DFT results

NbI2Br2 (Immm, orthorhombic) / HSE06+D3 / formation energy per atom -0.76 eV per atom